Calculated properties

[r2SCAN] (01-12)-oriented Fe3VHf2 surface in R-3m, a half layer of VFe termination above Hf: E_vac − EF = 3.85 eV
[r2SCAN] Y3Mg2Au3In in Amm2, (131) surface, ending in MgAu over Y: E_vac − EF = 3.75 eV
[r2SCAN] (10-11)-oriented IrRuSr2O6 surface in R-3, O termination above SrO, O and Ru: E_vac − EF = 4.08 eV
[r2SCAN] Lu2Cr2C3 in C2/m, (20-1) surface, ending in Lu over C: E_vac − EF = 3.38 eV
[r2SCAN] (001)-oriented NiCrP surface in Pnma, Cr termination above P: E_vac − EF = 4.25 eV
[r2SCAN] (0001)-oriented Pt7Ca10Si3 surface in P6_3/mcm, a half layer of Ca termination above 3 Pt: E_vac − EF = 2.83 eV
[r2SCAN] (10-10)-oriented Pb3Zr5Se surface in P6_3/mcm, ZrPbSe termination above Zr: E_vac − EF = 4.10 eV
[r2SCAN] (111)-oriented SnRh surface in P2_13, 3 Rh termination above 3 Sn: E_vac − EF = 4.59 eV